First-principles data

formula	symmetry	functional	net magnetization [μ_B/atom]
CaAgSF	Ibca, #73	DFT-r2SCAN	0.0
Pb2SiO5	C2/c, #15	r2SCAN+rVV10	0.0
TaMnSb	F-43m	DFT-r2SCAN	0.3
CaTiF6 (calcium fluorotitanate)	R-3, #148	DFT-r2SCAN	0.0
Sr2CeNiO6	P21/c	r2SCAN+U	0.0
Li2PbF6 (lithium hexafluoroplumbate(IV))	P4_2/mnm, #136	r2SCAN+rVV10	0.0
BiCuTe2	P6_3mc, #186	r2SCAN+rVV10	0.0
GaTe (gallium monotelluride)	P6_3/mmc, #194	DFT-r2SCAN	0.0
thoreaulite (SnTa2O6)	-	DFT-r2SCAN	0.0
Nb3NiSi3	Immm	DFT-PBEsol	0.0
Ba3Ti2SnO9	P-3m1, #164	r2SCAN+rVV10	0.0
Mg3Al	Fm-3m, #225	DFT-PBEsol	0.0
BeZnAl6As8	P3m1, #156	DFT-r2SCAN	0.0
NiPtO4	P2/c, #13	r2SCAN+rVV10	0.0
BaS2 (barium disulfide)	C2/c, #15	r2SCAN+rVV10	0.0
γ-CuTi-type ZrAg	-	DFT-PBE	0.0